Calculations on B hopping along Si⁰-Si²⁺-O at a Si(110)/SiO2 interface, model E (entry 30: Si-Si 2.35 Å, Si-O-Si 138°) with charge +1 with HSE06 yield an energy of formation relative to the atom in the silicon crystal and an identically charged host of 1.52 eV.